Simulation summary

At the DFT (r2SCAN) level, WMo2Te4Se2 [P3m1, trigonal] shows a r2SCAN gap without the coupling of 0.25 eV.

According to DFT (r2SCAN), VN3S2Cl2 [P-1] has a r2SCAN gap without the coupling of 0.91 eV.

According to DFT (r2SCAN), Rb2MgZnF6 [Fm-3m, cubic] has a r2SCAN gap without the coupling of 6.59 eV.

At the DFT (r2SCAN) level, MgZnGe2O6 [C2/c] shows a r2SCAN gap without the coupling of 3.22 eV.